reaction Ru(C6H6)(tmm)* → Ru(tmm)* + C6H6* on Ru(0001) precovered with 7.5 CO per nm², 1.59 nm² cell, tmm: trimethylenemethane | RPBE//rev-vdW-DF2 (remark: the clean surface's value is doubtful; DFT didn't follow the whole path) | TS energy shift, covered minus clean surface, gas-referenced: 0.87 eV
diamond cubic silicon [Fd3̄m], chlorine interstitial, charge 0, spin 1/2, about C2 symmetry, nucleus: Si with 1 Cl at 2.17 Å and 3 Si at 2.31 to 2.37 Å, with the most spin, mean of 2 alike | r2SCAN on HSE06 geometries (remark: the cell is far too small for this state; sensitive to the k-mesh) | local spin population from Voronoi analysis: 0.070 electrons
wurtzite zinc oxide, tin-on-zinc substitution next to a copper-on-zinc substitution, charge +2, spin 1/2, about C1 symmetry, nucleus: O with 1 Cu at 1.90 Å and 3 Zn at 1.97 to 2.00 Å, 1.9 Å from the atom with the most spin | HSE06 | a_iso(¹⁷O): -9.27 MHz | A_dip(¹⁷O) (A∥ = A_iso + 2A_dip): -9.75 MHz | ¹⁷O quadrupole coupling constant: -0.96 MHz | asymmetry parameter η: 0.61 | local spin population from Voronoi analysis: 0.052 electrons | s-orbital spin population in the atom's PAW sphere: 0.001 electrons
wurtzite gallium nitride [P6₃mc], rhodium interstitial, charge +2, spin 1/2, about Cs symmetry, nucleus: Rh with 6 N at 2.15 to 2.41 Å and 6 Ga at 2.29 to 2.72 Å, part of the defect and with the most spin | PBEsol on HSE06 geometries | local spin population from Voronoi analysis: 0.581 electrons
a Ge vacancy near the interface of GeO2 on Ge(001), 2.1 Å into the Ge from interface 1, at a site bonded to 4 Ge, Fermi level at the VBM of Ge, against Ge | r2SCAN (remark: one site in one model; not converged with the cell's size; not checked against measurements) | E_f (q = -3): 2.99 eV
Si(CH₃)₃ + CH₃Cl abstraction channel of the gas-phase SiCl(CH₃)₃ + CH₃ reaction | PBE0-D3(BJ)//ωB97X-D3(BJ) | enthalpy change from reactants to products at 298 K: 133.3 kJ/mol
exchange reaction Mo(CH₃)₃Cl₂(g) + Al(CH₃)₃(g) → Mo(CH₃)₄Cl(g) + Al(CH₃)₂Cl(g) | ωB97M-V//ωB97X-D3(BJ) (remark: not checked against measurements) | enthalpy change from reactants to products at 298 K: -28.4 kJ/mol | reaction Gibbs free energy (T = 100 °C, p = 1 bar): -27.9 kJ/mol | reaction Gibbs free energy (T = 200 °C, p = 1 bar): -29.0 kJ/mol | reaction Gibbs free energy (T = 300 °C, p = 1 bar): -30.2 kJ/mol | reaction Gibbs free energy (T = 400 °C, p = 1 bar): -31.7 kJ/mol
amorphous In2O3, In atom (bonded to 6 O; 3.94 Å from the defect) at an O vacancy holding two H (charge +2; as one H on metal and a hydroxyl; the missing O was bonded to 4 In; nearest metals In at 2.1 Å, In at 2.1 Å, In at 2.4 Å, In at 2.6 Å and In at 3.5 Å) | LAK on r2SCAN geometries (remark: such values missed their lab check, which had only other elements; a learned potential made the glass) | ¹¹⁵In NQCC (C_Q): -118 MHz
the gas-phase reaction MoO2(acac)2 + SiH(NH2)3 → MoH(O)2(acac) + Si(NH2)3(OC(CH3)(CHC(O)(CH3))), second reactant: a molecular model of a hydride on nitride; surface modeled: silicon nitride; acac: acetylacetonate | ωB97X-D3(BJ) | interatomic distance R(Mo-H) of the newly created bond in the first product: 1.70 Å | MBO(Mo–H) for the new bond in the first product: 0.92 | partial atomic charge (Hirshfeld) on Mo in product 1: 0.86 e | length of the newly formed Si–O bond in the second product: 1.68 Å | Mayer bond order (MBO) of the newly formed Si–O bond in the second product: 1.04 | Si Hirshfeld charge (product 2): 0.49 e
gaseous Co(NH2)(iPr-amd), name: amido(N,N'-diisopropylacetamidinato)cobalt | ωB97X-D3(BJ) | Hirshfeld charge on Co: 0.37 e | Hirshfeld charge on the NH2 ligand: -0.24 e | Hirshfeld charge on the N,N'-diisopropylacetamidinato ligand: -0.13 e | Hirshfeld spin on Co: 2.65 | Hirshfeld spin population on the NH2 ligand: 0.18 | Hirshfeld spin population on the N,N'-diisopropylacetamidinato ligand: 0.17
alpha-alumina [R3̄c], silicon-on-aluminum substitution next to a germanium-on-aluminum substitution, ground-state configuration in each charge state | HSE06 (remark: the pair may not be bound; not checked against measurements) | V_rel (q = +2, EF = VBM): -0.1 Å3 | trace of the relaxation volume tensor for q = +2, EF at the CBM: 16.3 Å3 | slope of defect formation energy vs. (001) biaxial tensile strain, charge state +2, Fermi level at VBM: 172 meV/% | dE_f/dε for uniaxial stress ∥ [100] (ε > 0 in tension, q = +2, EF = E_VBM, min. over orientations): 60 meV/% | strain coefficient of the formation energy (tension positive) for uniaxial loading along [100] with free lateral relaxation, most positive over orientations, charge +2, Fermi level at EV: 61 meV/%
beta-gallium oxide, palladium-on-gallium substitution, octahedrally coordinated Ga site, q = +1, defect density 1e20 cm⁻³, without phonon-carrier scattering, orientation-averaged | r2SCAN + T-matrix and Boltzmann transport (remark: this method missed its lab check on dopants that give free carriers; the defect's scattering is probably a little low; probably a little high, from the phonon mesh) | reduction in lattice thermal conductivity at room temperature: 5.3 % | increase in thermal resistivity at room temperature: 3.0 m K/kW